First-principles data

We ran r2SCAN meta-GGA on substitutional Sb on the Te site (4-fold site) in ClInK6Te4 (P6_3mc, no. 186) (1 out of 8) and found that its substitution energy E_sub is 2.27 eV.